formula, space group, system, functional, remark, result
HfO₂/GaAs(110) with Ga_As near the interface, -, "depth 3.1 Å into GaAs from interface 1 (top GaAs(110)/HfO₂ interface), bonded to 4 Ga", TASK, one site in one model; includes a wider rearrangement of the stack; not converged with the cell's size; the same calculation in HSE06 missed its lab check, effective correlation energy U (charge +1) 0.23 eV
clean Cu(111) surface, -, "C atom (bonded to 3 H and C; one of 3 alike) of intact adsorbed (3-aminopropyl)triethoxysilane, coverage = 0.67/nm2", r2SCAN+rVV10, -, shortest bond length C-H 1.09 Å; longest bond length C-H 1.10 Å; bond length C-C 1.51 Å; height above the adsorbate-free surface's top heavy atom 3.5 Å
an intermediate of the gas-phase silylation Ta((CH3)3CN)(N(CH3)2)3 + SiHCl3 → Ta((CH3)3CN)(N(CH3)2)2(SiCl3) + HN(CH3)2, -, "singlet, whose only reacting bonds are the old Ta-N and the new H-N", ωB97M-V//ωB97X-D3(BJ), not checked against measurements, enthalpy at 298 K relative to the separated reactants -12.9 kJ/mol
GaP (gallium(III) phosphide), "F4̄3m, no. 216", "Si_P at the P core of the 30° Shockley partial dislocation, Burgers vector 1/6⟨112⟩, line along ⟨110⟩, glide plane (111), core structure: glide set, with its core atoms paired along the line, one defect per 15.4 Å of line", r2SCAN meta-GGA, -, "distance from Si to its nearest atom (in the bulk, charge -1) 2.35 Å; Löwdin charge of Si (in the bulk, charge -1) -0.08 e"
interstitial Rh in amorphous GeS₂, -, "charge +3, Fermi level at the gap centre, ⟨lowest-energy site⟩ averaged over the simulation cells", r2SCAN meta-GGA, not checked against measurements; a learned potential made the glass; the guest binds to a flaw of the glass in some cells; charge or spin leaves the guest in some cells; an electronic state is unsure; the glass settled further in some cells, solution energy (against bulk Rh) 2.91 eV; solution energy (against a free Rh atom) -2.50 eV
"Si(110), with one H on each top Si atom, then modified (added HCl: 1.6 per nm²)", -, "recoil ejection of SiHCl2 from the surface, kick along the outward normal to the group SiHCl2 as a whole, which has 1 Si-Si bond to the surface and whose Si lies 1.09 Å below the highest atom, 1.25 nm² cell at 0 K, one trajectory after a recoil of 4.212 eV", r2SCAN molecular dynamics, -, force pulling the SiHCl2 back (at 18.39 fs) 1.82 eV/Å; force pulling the SiHCl2 back (at 40.39 fs) 2.01 eV/Å; force pulling the SiHCl2 back (at 64.59 fs) 1.91 eV/Å; force pulling the SiHCl2 back (at 97.59 fs) 1.67 eV/Å; force pulling the SiHCl2 back (at 156.99 fs) 0.31 eV/Å
HfZrO4, Pc, "vacancy of O next to a vacancy of Zr, on the O site with 1 Hf + 2 Zr neighbours at a mean 2.11 Å, net spin 1 μB at charge -1 and 0 μB at charge -2", r2SCAN + one-dimensional multiphonon theory with HSE06 coupling, "one charge is never the lowest (negative U); the carrier changes its orbital on the way; the host also self-traps holes; from an extrapolated curve; near or past the s-wave limit, so it only shows fast capture; such values missed their lab check badly, and real capture can be far faster", direct multiphonon capture cross-section at 300 K (hole capture at charge -2) 1.3e-13 cm²
amorphous In-Ga-Zn oxide (In:Ga:Zn = 1:4:1), -, "O atom (bonded to 2 In and 2 Ga; to 1 In and 2 Ga without the defect; 3.41 Å from the defect) at an O vacancy holding one H (charge -1; as H on metal; the missing O was bonded to 1 In, 2 Ga and 1 Zn; nearest metals Zn at 2.1 Å, In at 2.2 Å, Ga at 2.2 Å, Ga at 2.8 Å and Zn at 3.1 Å)", r2SCAN meta-GGA, "not checked against measurements; a learned potential made the glass; it may ionize in a larger cell; metals trap two of the electrons, and in HSE06 such forms are almost never as stable as charge +1; without the cell's charged background, about 0.2 eV higher per unit of positive charge; with the core hole its sign may differ", initial-state O 1s binding-energy shift (relative to its element's mean in the defect-free film) -0.22 eV; initial-state O 1s binding-energy shift (relative to the same atom without the defect) 0.27 eV
Cu diffusion along the coherent interface of Al(111) with Ti-terminated TiN(111), -, "matched at 1:1 surface cells, rotated by 0°, TiN strained by -5.6% and -5.6%", RPBE, the same calculation in r2SCAN missed its lab check; an idealized interface, segregation energy from its most stable site in bulk Al (negative if bound) 0.01 eV
GaAl₃P₄, "P4̄3m, no. 215", "molybdenum on the gallium site (Mo_{Ga}), ordered alloy", r2SCAN with HSE06 band edges, a further charge may be stable, highest stable charge 1 e; lowest stable charge -1 e
"amorphous mixed oxide of indium, gallium and zinc in the atomic proportions 10:1:1", -, "O atom (bonded to 1 In, 1 Ga and 1 Zn at 1.82 to 2.07 Å), defect-free, melt-quenched sample 7", r2SCAN with semicore states, such values missed their lab check; a learned potential made the glass, quadrupole coupling C_Q of ¹⁷O 4.56 MHz
cobalt on the Ni sublattice at the Σ3 (111)[11̄0] symmetric tilt grain boundary in NiAl with the CsCl structure, -, 1.76 solute atoms/nm², LDA + Landauer transport, the same calculation in r2SCAN missed its lab check on pure metals' clean boundaries; what a magnetic solute adds depends strongly on the functional; the functionals differ on the solute's moment; may not be converged; its magnetic state is unsure, specific resistance of one spin channel alone (spin up) 1.46 fΩ m²; specific resistance of one spin channel alone (spin down) 1.46 fΩ m²
"Pt(MeCp)Me3 adsorbed on fluorinated anatase TiO2(101), with 5.2 terminal F and 5.2 bridging F per nm²", -, "non-dissociative adsorption, θ = 0.86 nm⁻²", r2SCAN+rVV10, "the gap nearly closes, so it's sensitive to the cell and method", net Bader charge on the adsorbate 0.49 e; vacuum level shift on adsorption -1.76 eV; magnitude of the adsorbate's Hirshfeld spin moment 0.48 μB
reactant adduct in the vapor-phase ligand-exchange step GeH₂Cl₂ + AlH₃ → GeH₃Cl + AlH₂Cl, -, total electron spin 0, ωB97X-D3(BJ), -, entropy at 298 K and 1 bar relative to the separated reactants -131.1 J/(mol K); total Hirshfeld charge on the first reactant's atoms 0.20 e
isolated slab with 6 metal-atom layers built from bulk ferroelectric Pca21 ZrO₂ in the (100) orientation, -, "2 Lu_Zr (2nd cation layer) + 1 V_O per 1×2 cell, cell area 51 Å², clean slab, polar axis ∥ [001]", r2SCAN+rVV10, this method missed its lab check; the doped film is only metastable; the doped film is only metastable with the dopants in the middle; includes a rearrangement of a face with the dopants in the middle, segregation energy from the film's middle (negative if favorable) -0.099 eV per Lu
alpha-quartz germanium oxide, "P3₁21, no. 152", "vacancy–phosphorus complex (V_{O}–P_{Ge}), defect charge -1, C1 point symmetry", r2SCAN meta-GGA, -, bond length P-O (the shortest at the defect) 1.478 Å; net spin moment 0 μB